Calculated properties

Calculations on bis(cyclopentadienyl)dimethylhafnium adsorbed on a full inhibitor layer of acetic acid (bound by AcOH + OH* → C2H3O2* + H2O; 3.4 per nm²) on amorphous SiO2 surface with an OH density of 4.1 nm⁻² (1.45 nm² cell) with transition-state theory on HSE06-D3(BJ)//r2SCAN+rVV10 (remark: not checked against measurements; one patch of a glass that a learned potential made; the slab has a lower form; with estimated vibrations) yield a Arrhenius activation energy of molecular desorption (250 °C) of 0.69 eV, a log10 of the rate constant of molecular desorption in s⁻¹ (150 °C) of 9.6, a log10 of the rate constant of molecular desorption in s⁻¹ (250 °C) of 11.2 and a log10 of the rate constant of molecular desorption in s⁻¹ (350 °C) of 12.2.

Calculations on bis(tert-butylimido)bis(dimethylamido)molybdenum adsorbed on a full inhibitor layer of acetic acid (bound by AcOH → C2H3O* + O* + ½ H2; 3.9 per nm²), less one molecule per cell, on clean molybdenum (110) surface (1.54 nm² cell) with transition-state theory on rev-vdW-DF2//r2SCAN+rVV10 (remark: not checked against measurements; with estimated vibrations) yield a Arrhenius activation energy of molecular desorption (250 °C) of 0.95 eV, a log10 of the rate constant of molecular desorption in s⁻¹ (150 °C) of 8.4, a log10 of the rate constant of molecular desorption in s⁻¹ (250 °C) of 10.6 and a log10 of the rate constant of molecular desorption in s⁻¹ (350 °C) of 12.0.

With transition-state theory on ωB97M-V//r2SCAN+rVV10, we obtain for (cyclopentadienyl)tris(dimethylamido)hafnium adsorbed on a full inhibitor layer of butanoic acid (bound by nPrCOOH + NH2* → C4H7O2* + NH3; 4.3 per nm²) on amorphous Si3N4 with 4.3 NH2 and 4.3 NH per nm² (1.16 nm² cell) (remark: not checked against measurements; one patch of a glass that a learned potential made; the slab has a lower form; with estimated vibrations) a Arrhenius activation energy of molecular desorption (250 °C) of 0.91 eV, a log10 of the rate constant of molecular desorption in s⁻¹ (150 °C) of 8.3, a log10 of the rate constant of molecular desorption in s⁻¹ (250 °C) of 10.4 and a log10 of the rate constant of molecular desorption in s⁻¹ (350 °C) of 11.8.

With transition-state theory on rev-vdW-DF2//r2SCAN+rVV10, we obtain for MoO2Cl2 adsorbed on a full inhibitor layer of trichloro(propyl)silane (bound by Si(nPr)Cl3 + H* → SiC3H7Cl2* + HCl; 2.7 per nm²), less one molecule per cell, on amorphous Al2O3 surface with an OH density of 7.2 nm⁻² (1.11 nm² cell) (remark: not checked against measurements; one patch of a glass that a learned potential made; the slab has a lower form; with estimated vibrations) a Arrhenius activation energy of molecular desorption (400 °C) of 0.92 eV, a log10 of the rate constant of molecular desorption in s⁻¹ (250 °C) of 9.4, a log10 of the rate constant of molecular desorption in s⁻¹ (400 °C) of 11.4 and a log10 of the rate constant of molecular desorption in s⁻¹ (550 °C) of 12.7.

Calculations on tetrakis(dimethylamido)hafnium adsorbed on a full inhibitor layer of butanethiol (bound by BuSH + OH* → C4H9S* + H2O; 3.1 per nm²) on amorphous Ta2O5 with 4.7 OH per nm² (1.27 nm² cell) with transition-state theory on ωB97M-V//r2SCAN+rVV10 (remark: not checked against measurements; one patch of a glass that a learned potential made; the slab has a lower form; with estimated vibrations) yield a Arrhenius activation energy of molecular desorption (250 °C) of 1.58 eV, a log10 of the rate constant of molecular desorption in s⁻¹ (150 °C) of 4.9, a log10 of the rate constant of molecular desorption in s⁻¹ (250 °C) of 8.5 and a log10 of the rate constant of molecular desorption in s⁻¹ (350 °C) of 10.9.

With transition-state theory on optB88-vdW//r2SCAN+rVV10, we obtain for trimethylaluminium adsorbed on a full inhibitor layer of acetic acid (bound by AcOH → C2H3O2* + ½ H2; 7.6 per nm²), less one molecule per cell, on clean ruthenium (0001) surface (1.57 nm² cell) (remark: not checked against measurements; the inhibitors move aside, over an unknown barrier; with estimated vibrations) a Arrhenius activation energy of molecular desorption (250 °C) of 0.78 eV, a log10 of the rate constant of molecular desorption in s⁻¹ (150 °C) of 9.2, a log10 of the rate constant of molecular desorption in s⁻¹ (250 °C) of 11.0 and a log10 of the rate constant of molecular desorption in s⁻¹ (350 °C) of 12.2.

With transition-state theory on HSE06-D3(BJ)//r2SCAN+rVV10, we obtain for HfCl4 adsorbed on a full inhibitor layer of (dimethylamino)trimethylsilane (bound by SiMe3(NMe2) → SiC3H9* + C2H6N*; 0.8 per nm²) on bare amorphous HfO2 (1.19 nm² cell) (remark: not checked against measurements; one patch of a glass that a learned potential made; with estimated vibrations) a Arrhenius activation energy of molecular desorption (250 °C) of 3.35 eV, a log10 of the rate constant of molecular desorption in s⁻¹ (150 °C) of -22.9, a log10 of the rate constant of molecular desorption in s⁻¹ (250 °C) of -15.2 and a log10 of the rate constant of molecular desorption in s⁻¹ (350 °C) of -10.0.

Calculations on trimethylindium adsorbed on clean TiN(100) surface (1.16 nm² cell) with transition-state theory on r2SCAN+rVV10 (remark: not checked against measurements) yield a Arrhenius activation energy of molecular desorption (250 °C) of 1.39 eV, a log10 of the prefactor of molecular desorption in s⁻¹ (250 °C) of 18.1, a log10 of the rate constant of molecular desorption in s⁻¹ (150 °C) of 1.6, a log10 of the rate constant of molecular desorption in s⁻¹ (250 °C) of 4.8, a log10 of the rate constant of molecular desorption in s⁻¹ (350 °C) of 6.9 and a log10 of the rate constant of molecular desorption in s⁻¹ (450 °C) of 8.4.

Calculations on Mo(CO)6 adsorbed on amorphous TiO2 surface with an OH density of 4.1 nm⁻² (1.46 nm² cell) with transition-state theory on rev-vdW-DF2//r2SCAN+rVV10 (remark: not checked against measurements; one patch of a glass that a learned potential made) yield a Arrhenius activation energy of molecular desorption (250 °C) of 0.42 eV, a log10 of the rate constant of molecular desorption in s⁻¹ (150 °C) of 11.8 and a log10 of the rate constant of molecular desorption in s⁻¹ (250 °C) of 12.8.

Calculations on MoCl5 adsorbed on a full inhibitor layer of pyridine (bound by pyridine → C5H4N* + H*; 3.8 per nm²) on bare C54-TiSi2(001) slab (1.57 nm² cell) with transition-state theory on r2SCAN+rVV10 (remark: not checked against measurements; the slab has a lower form; with estimated vibrations) yield a Arrhenius activation energy of molecular desorption (400 °C) of 2.80 eV, a log10 of the prefactor of molecular desorption in s⁻¹ (400 °C) of 19.4, a log10 of the rate constant of molecular desorption in s⁻¹ (250 °C) of -7.7, a log10 of the rate constant of molecular desorption in s⁻¹ (400 °C) of -1.6 and a log10 of the rate constant of molecular desorption in s⁻¹ (550 °C) of 2.2.

Calculations on MoCl5 adsorbed on a full inhibitor layer of C6H6 (bound by C6H6 → C6H5* + ½ H2; 2.7 per nm²) on clean tungsten (110) surface (1.48 nm² cell) with transition-state theory on rev-vdW-DF2//r2SCAN+rVV10 (remark: not checked against measurements; each molecule is taken to wait as the bound ion; it binds more strongly between the inhibitors; the adsorbed precursor is ionized, so this holds only at about one per cell; with estimated vibrations) yield a Arrhenius activation energy of molecular desorption (400 °C) of 1.30 eV, a log10 of the rate constant of molecular desorption in s⁻¹ (250 °C) of 4.3, a log10 of the rate constant of molecular desorption in s⁻¹ (400 °C) of 7.1 and a log10 of the rate constant of molecular desorption in s⁻¹ (550 °C) of 8.9.

With transition-state theory on r2SCAN+rVV10, we obtain for RuO4 adsorbed on a full inhibitor layer of butanethiol (bound by BuSH → C4H9S* + ½ H2; 6.1 per nm²), less one molecule per cell, on clean copper (111) surface (1.48 nm² cell) (remark: not checked against measurements; with estimated vibrations) a Arrhenius activation energy of molecular desorption (250 °C) of 3.23 eV, a log10 of the prefactor of molecular desorption in s⁻¹ (250 °C) of 17.0, a log10 of the rate constant of molecular desorption in s⁻¹ (150 °C) of -21.4, a log10 of the rate constant of molecular desorption in s⁻¹ (250 °C) of -14.1 and a log10 of the rate constant of molecular desorption in s⁻¹ (350 °C) of -9.1.